First-principles data

Q: What does r2SCAN give for an additional S atom in a-Ru<sub>50</sub>Ta<sub>50</sub> (not ZPE-corrected, mean across cells) (remark: not checked against measurements; a learned potential made the glass)?
A: The solution energy per atom at the most stable site relative to triplet S<sub>2</sub> gas is -1.92 eV.

Q: What does DD-PBE0 on HSE06 geometries give for a substitutional Au impurity at the Ge site in rutile germanium dioxide (charge -1, spin 1, about D2h symmetry, nucleus: Ge with 6 O at 1.84 to 1.91 Å, 3.44 Å from the atom with the most spin, mean of 4 alike)?
A: The ⁷³Ge NQCC (eQV_zz/h) is 11.1 MHz and the Voronoi atomic spin population ρ is 0.002 electrons.